DFT results

Task: estimate the r²SCAN result for the CoGeS (001) surface in P2₁/c, No. 14 (terminated by Ge over S).
Answer: outward displacement of the outermost Ge atoms relative to the slab centre -0.40 Å

Q: What does r²SCAN give for the Co₆Si₂B (0001) surface in P6̄2m, No. 189 (terminated by a half-occupied layer of Co₃B over Co₃Si₂)?
A: The outward displacement of the outermost Co atoms relative to the slab centre is -0.17 Å and the outward displacement of the outermost B atoms relative to the slab centre is -0.19 Å.

Q: What does r²SCAN give for the hexagonal Mn₅Si₃ (101̄0) surface in P6₃/mcm, No. 193 (terminated by Si over Mn)?
A: The outward displacement of the outermost Si atoms relative to the slab centre is 0.05 Å.

Q: What does r²SCAN give for the (010) surface of AgAlO2 in Pna21 (ending in O over AgAl)?
A: The outward displacement of the outermost O atoms relative to the slab centre is 0.17 Å.

Q: What does r²SCAN give for the marcasite-type ruthenium diphosphide (010) surface in Pnnm, No. 58 (terminated by P over Ru)?
A: The outward displacement of the outermost P atoms relative to the slab centre is 0.02 Å.

Task: estimate the r²SCAN result for the Heusler DyPd₂Sn (111) surface (terminated by a half-occupied layer of Dy over Pd).
Answer: outward displacement of the outermost Dy atoms relative to the slab centre -0.19 Å

Task: estimate the r²SCAN result for the rock-salt holmium monoselenide (111) surface in Fm3̄m, No. 225 (terminated by a half-occupied layer of Se over Ho).
Answer: outward displacement of the outermost Se atoms relative to the slab centre -0.04 Å

Q: What does r²SCAN+rVV10 give for the La₄B₂CI₅ (100) surface in C2/m, No. 12 (terminated by 2 I over LaI₂)?
A: The outward displacement of the outermost I atoms relative to the slab centre is 0.02 Å.